Calculations on Fe in an interstitial position (Fe_i) in zinc-blende Si0.5Ge0.5 (F-43m, #216) (alloy with ordered site occupancies, energetically preferred defect structure taken separately for each charge) with DFT-HSE06 (remark: not checked against measurements) yield a one third of the trace of the isotropic elastic dipole tensor, Tr(P)/3, in the 0 charge state (positive if the defect expands the lattice) of 1.3 eV.

With HSE06 ΔSCF on r2SCAN+rVV10 geometries, we obtain for an F atom (bonded to 2 Hf of the surface) of reacted ClF3 (split into ClF (with no bond to the surface) and 2 × F (on Hf)) on amorphous HfO2 with 6.7 OH per nm² (coverage 0.84 per nm²) (remark: its lab check passed, but had no case like this; one small patch, and a learned potential made the glass; other products may be lower) a binding energy E_b of the fluorine 1s level with respect to the vacuum level of the surface without adsorbates (calibrated to one measured line) of 688.84 eV.

Calculations on a neutral La atom interacting with a neutral Ta atom in vacuum (lowest potential curve found, separated-atom asymptote set to zero) with scalar-relativistic CCSD(T) (remark: not checked against measurements) yield an interatomic potential energy U(r) at r = 0.4 Å of 8667.7 eV, an interatomic potential energy U(r) at r = 0.7 Å of 1340.7 eV, an interatomic potential energy U(r) at r = 0.8 Å of 793.5 eV, an interatomic potential energy U(r) at r = 0.9 Å of 488.4 eV and an interatomic potential energy U(r) at r = 1 Å of 307.7 eV.

Calculations on gaseous Mo(NtBu)Cl2⁻ (doublet, anion of: (tert-butylimido)dichloromolybdenum) with ωB97X-D3(BJ) (remark: a ground state's spin is unsure) yield a r(Mo-N) of 1.702 Å, a centre-to-ligand Mo–Cl distance of 2.343 Å, a ∠Cl–Mo–Cl of 126 ° and a bond angle ∠(Cl–Mo–N) of 117 °.

Calculations on an O atom (bonded to 2 In and 2 Zn at 1.97 to 2.21 Å) in In-Ga-Zn oxide (amorphous, 4:1:1 metal atomic ratio) (defect-free, melt-quenched sample 4) with LAK on r2SCAN geometries (remark: such values missed their lab check; a learned potential made the glass) yield a ¹⁷O quadrupolar coupling constant C_Q of 1.86 MHz.

Calculations on a neutral Ti atom interacting with a neutral Co atom in vacuum (lowest potential curve found, separated-atom asymptote set to zero) with scalar-relativistic r2SCAN (remark: not checked against measurements) yield an interatomic potential energy U(r) at r = 0.2 Å of 10989.5 eV, an interatomic potential energy U(r) at r = 0.25 Å of 6704.8 eV, an interatomic potential energy U(r) at r = 0.3 Å of 4290.3 eV, an interatomic potential energy U(r) at r = 0.35 Å of 2886.6 eV, an interatomic potential energy U(r) at r = 0.4 Å of 2036.4 eV and an interatomic potential energy U(r) at r = 0.45 Å of 1484.4 eV.

With rev-vdW-DF2, we obtain for TiI4 adsorbed on Si-terminated C54-TiSi2(111) precovered with 10.3 Cl per nm² (1.36 nm² cell) (remark: this method missed its lab check on clean surfaces; the surface itself rearranges; the layer rearranges into a lower form than its reference; it may split as it lands; an adsorbed state may be short-lived; the layer has a lower arrangement that the search missed; may include a further rebuilding of the surface; it binds differently on the clean surface) a shift in adsorption energy vs. the clean surface (positive if weaker) of 0.91 eV.

With LC-ωPBE-D3(BJ)/SMD//B3LYP-D4, we obtain for the aqueous cleavage of the Ge-H bond of GeH(GeH3)2-H (a cluster model of germanium) by HF with H3O⁺ (direct mechanism with no adduct intermediate, 3 additional explicit waters, preformed etchant complex at 1 mol/L) (remark: this method missed its lab check; ωB97M-V's barriers for Ge and SiGe are far above those from measured etch rates) a Gibbs energy of activation at 25 °C taken as the largest increase from the reactants or any preceding minimum of 135.3 kJ/mol and a log10 of the per-bond transition state theory rate in s⁻¹ at 25 °C with 1 M preformed etchant complex of -10.9.

Calculations on interstitial Na in alpha-Si3N4 (P31c) with DFT-r2SCAN (remark: this charge state isn't settled; may be far off, from a poor partition) yield a net atomic charge of Na from Bader analysis, defect charge state -1 of 0.85 e.

With r2SCAN + transition-state theory with r2SCAN vibrations, we obtain for the Si self-interstitial (Si_i) in LuSi (Cmcm, #63) (remark: this method missed its lab check on diffusion in compounds) a log10 of the defect diffusion coefficient along the a axis in cm²/s at 300 °C of -13.6.

With DFT-r2SCAN, we obtain for an In atom (bonded to 5 O; 3.72 Å from the defect) at an O vacancy (charge 0; the missing O was bonded to 1 In and 2 Zn; nearest metals In at 1.7 Å, Zn at 1.7 Å, Zn at 2.6 Å, In at 3.5 Å and In at 3.6 Å) in amorphous In-Zn oxide (In:Zn = 5:1) (remark: such values missed their lab check, which had only other elements; a learned potential made the glass) a quadrupole coupling constant C_Q of ¹¹⁵In of 224 MHz and an electric-field-gradient (EFG) asymmetry η of 0.41.

With r2SCAN+rVV10, we obtain for one triplet O2 molecule in amorphous SiBCN network in which 8% of the atoms are hydrogen (simulation cell Si28B24N54C8H10) (remark: not checked against measurements; the glass is a bond-switching model; the search can miss sites where the gas takes an electron or reacts; for the intact gas, which may also react with the glass; may be too low, as a cell with no path isn't counted; in some cells another electronic state may be lower, or the gas reacts beyond the saddle, or counted from a lower form of the glass, or the gas is partly an ion, which semilocal DFT favours, or some of the gas's spin passes to the glass) a 4-cell median of the bottleneck energy on the easiest permeation path through the glass, relative to the permeant in vacuum of 1.04 eV and a gas permeation activation barrier with zero-point vibrational energy (free gas to the highest point on the easiest path through the amorphous matrix, median for 4 cells) of 1.09 eV.

Calculations on gaseous TiCl(OMe)3 (name: chlorotrimethoxotitanium) with ωB97M-V//ωB97X-D3(BJ) (remark: not checked against measurements) yield a vertical ionization energy of 10.34 eV, an adiabatic IP of 9.38 eV, an adiabatic EA of 1.11 eV and an anion vertical electron detachment energy (VEDE) of 1.91 eV.

Calculations on the reaction MoF6 → MoF5* + F* at a full inhibitor layer of butanethiol (bound by BuSH → C4H9* + S* + ½ H2; 2.7 per nm²) on clean W(110) surface (at a gas pressure of 10 Pa, in a 1.48 nm² simulation cell) with transition-state theory on optB88-vdW//r2SCAN+rVV10 (remark: not checked against measurements; a higher saddle may lie on the way; an unconfirmed saddle; its electronic state is in doubt; the inhibitors move aside, over an unknown barrier; with estimated vibrations) yield an Arrhenius activation energy E_a with the adsorbed state as initial state, T = 400 °C of 0.23 eV, a log10 of the surface reaction rate constant relative to the adsorbed state, k in s⁻¹, T = 400 °C of 11.5, a log10 of the backward rate constant (s⁻¹) at 400 °C of 9.8 and a lg(r_f / s⁻¹) per site, reverse reaction excluded, T = 400 °C of 4.1.

With DFT-r2SCAN, we obtain for Ti_i at the 90° Shockley partial in Si (Fd-3m, #227) (Burgers vector 1/6⟨112⟩, line along ⟨110⟩, glide plane (111), core structure: glide set, with the double-period reconstruction, one defect per 15.4 Å of line) (remark: this method missed its lab check) a segregation energy to the dislocation for charge state +1, sign chosen so that positive means attraction of 0.42 eV.

With scalar-relativistic r2SCAN, we obtain for a neutral Zn atom interacting with a neutral Os atom in vacuum (lowest-lying electronic state obtained) an E(next) − E(lowest) for the electron configurations found at R = 1.5 Å of 0.91 eV, an E(next) − E(lowest) for the electron configurations found at R = 1.6 Å of 0.47 eV, an E(next) − E(lowest) for the electron configurations found at R = 1.8 Å of 0.25 eV, an E(next) − E(lowest) for the electron configurations found at R = 2 Å of 0.37 eV, an E(next) − E(lowest) for the electron configurations found at R = 2.2 Å of 0.25 eV and an E(next) − E(lowest) for the electron configurations found at R = 2.4 Å of 0.13 eV.

With ωB97M-V//ωB97X-D3(BJ), we obtain for the gas-phase dissociative ionization e⁻ + RhCl2Br → RhClBr⁺ + Cl + 2 e⁻ (remark: not checked against measurements; a ground state's spin is unsure) a reaction threshold energy from thermochemistry at 0 K of 11.98 eV.

Calculations on B-doped wurtzite Al0.75Sc0.25N with B on 4.17% of cation sites (relaxed lattice parameters and positions (zero stress), one Al34Sc12B2N48 SQS, no configurational averaging) with r2SCAN+rVV10 (remark: this method missed its lab check) yield an ordinary component of the high-frequency dielectric tensor, E ⊥ c of 4.86 and an ε_∞ parallel to c of 5.09.

Calculations on the reaction N-H* + Sn(NMe2)4 → N-Sn(NMe2)3* + HNMe2 (first ligand exchange) on AlN(10-10) with adsorbed NH2 (one per top Al) and H (one per top N) (0.93 nm² simulation cell) with r2SCAN+rVV10 (remark: crowded by its periodic images) yield a d(H–N) at the TS (bond formed) of 1.42 Å, a d(Sn–N) at the TS (bond formed) of 2.25 Å, a d(N–H) at the TS (bond cleaved) of 1.28 Å, a d(Sn–N) at the TS (bond cleaved) of 2.27 Å and a lower bound on the magnitude of the imaginary frequency at the transition state of 1131 cm⁻¹.

With BEEF-vdW on rescaled rev-vdW-DF2 geometries, we obtain for the Ta_Si defect in the topmost plane of the Si-terminated (011) surface of IrSi (cell edges b₀ < a₀ < c₀) (remark: the same calculation in rev-vdW-DF2 missed its lab check on pure metals; reference state: a whole plane shifted sideways, so it may depend on the slab's size) an E_segr from a like site at 4.5 Å depth to this site (negative if exothermic) of 0.33 eV.

With r2SCAN+rVV10, we obtain for an inhibitor layer of hexanethiol (bound by HexSH + OH* → C6H13S* + H2O) on amorphous SiO2 with 4.1 OH per nm² (1.45 nm² cell) (remark: this method missed its lab check on layers' densities and losses; one patch of a glass that a learned potential made; the full layer is unfavourable at 200 °C and 100 Pa; the slab has a lower form; this layer may not form) a saturation packing density, limited by available sites or by a loss of over 0.7 eV in energy gain relative to the first molecule of 3.4 molecules per nm².

Calculations on the reaction Ru(C2H5)Cp(CO)* → Ru(C2H5)(CO)* + (Cp)* on Ru(10-11) with harmonic transition-state theory on optB88-vdW//rev-vdW-DF2 (remark: the same calculation in rev-vdW-DF2 missed its lab check on barriers; the barrier may be far too high, as the path may not begin at the reactant's lowest pose; the path may not begin at the reactant's pose) yield a log10 of the backward rate constant in site⁻¹ s⁻¹ at 300 °C and unit coverages of 1.6.

Calculations on the polar Pca2₁ phase of ZrO2 with 3.12 cat.% Co and compensating vacancies on 1.56% of O sites (all stresses relaxed to zero, one SQS model Zr31CoO63, homogeneous (not domain-wall) switching with polar and spacer layers swapped) with HSE06 on r2SCAN+rVV10 geometries (remark: not checked against measurements) yield an activation barrier for ferroelectric switching of 40.3 meV per formula unit.

Calculations on Mo(CO)6 adsorbed on TiN(111), with a full layer of O in the places of the next N, and H on one O in three (0.93 nm² cell) with transition-state theory on rev-vdW-DF2//r2SCAN+rVV10 (remark: not checked against measurements) yield a 150 °C rate constant for desorption as the intact molecule, as log10(k/s⁻¹) of 12.8.

With DFT-r2SCAN, we obtain for an O-vacancy defect near the Al2O3–4H-SiC(0001) interface (0.5 Å into the amorphous Al2O3 from interface 2, the C face, (000-1), of 4H-SiC against Al2O3, at a site bonded to 1 Al + 1 C, Fermi level at the VBM of 4H-SiC, against O2 molecules) (remark: one site in one model; not converged with the cell's size; not checked against measurements) a formation energy (q = -2) of 4.73 eV.

Calculations on H2 adsorbed on a full inhibitor layer of acetic acid (bound by AcOH + OH* → C2H3O2* + H2O; 4.5 per nm²) on hydroxylated ZrO2(-111) in the monoclinic phase, with 4.5 bridging OH/nm² (1.33 nm² periodic slab model) with transition-state theory on ωB97M-V//r2SCAN+rVV10 (remark: r2SCAN+rVV10 missed its lab check on layers' densities and losses) yield an Arrhenius desorption activation energy of the intact molecule at 250 °C of 0.15 eV, a 150 °C rate constant for desorption as the intact molecule, as log10(k/s⁻¹) of 12.2, a 250 °C rate constant for desorption as the intact molecule, as log10(k/s⁻¹) of 12.5, a 350 °C rate constant for desorption as the intact molecule, as log10(k/s⁻¹) of 12.7 and a 450 °C rate constant for desorption as the intact molecule, as log10(k/s⁻¹) of 12.9.

With DFT-r2SCAN, we obtain for Sc-site Ag (Ag_Sc) in ordered Sc0.125Al0.875N (Cm, #8) (chemically ordered alloy) (remark: the spin is unsure) a m_loc(Ag), q = +1, PAW-sphere projection of 0.57 Bohr magnetons and a m_loc(Ag), q = 0, PAW-sphere projection of 0.46 Bohr magnetons.

With PBE0-D3(BJ)/SMD//B3LYP-D4, we obtain for the transformation of H2O plus SiH2(OSiH3)2 into SiH2(OH)(OSiH3) plus SiH3(OH) under aqueous conditions (in pure water, 1 M undissociated molecules, continuum solvation only) (remark: checked against only a few measurements) a free-energy change ΔG from reactants to products at 25 °C of 4.7 kJ/mol.

With rev-vdW-DF2 with HSE06 band edges, we obtain for interstitial Al in wurtzite ZnO (P63mc) (with the pure elements as reservoirs) (remark: a lower state may be missing; an unsure finite-size correction; not checked against measurements) a formation energy with the Fermi level at midgap of -2.29 eV and an equilibrium charge state for a mid-gap Fermi level of 3 e.

Calculations on a nitrogen–boron divacancy (v_N–v_B) in BN (F-43m, #216) (lowest-energy configuration for each charge state) with DD-r2SCAN (remark: not checked against measurements) yield an acceptor level (0/-) above E_v of 2.66 eV, a linear pressure coefficient of ε(0/-1) − E_VBM of -29 meV/GPa and a pressure coefficient of the (0/-1) transition level relative to the conduction band, as depth below the CBM of 33 meV/GPa.

With DFT-r2SCAN, we obtain for diffusion of interstitial F in zinc-blende ZnS (path: the lowest for long-range travel, charge -1) (remark: not checked against measurements) an activation barrier for hopping of 1.35 eV, a volume of migration, defined as +∂E_m/∂p of -2.3 Å^3, a strain derivative of the migration barrier for biaxial strain in the (001) plane (tensile positive), minimum over orientations of -19 meV/%, a rate of change of the diffusion barrier with equibiaxial tensile strain in the (001) plane, highest value over orientations of 23 meV/%, a (∂E_m/∂ε)_min over orientations, uniaxial stress along [110], tension positive of -50 meV/% and a maximum strain derivative of the migration barrier over orientations, uniaxial stress along [110] (tensile strain positive) of 30 meV/%.

Calculations on the gas-phase DEA reaction MoOS2 + e⁻ → MoS2 + O⁻ with ωB97M-V//ωB97X-D3(BJ) (remark: not checked against measurements; unsure, as CCSD(T) disagrees) yield a reaction threshold energy from thermochemistry at 0 K of 4.18 eV.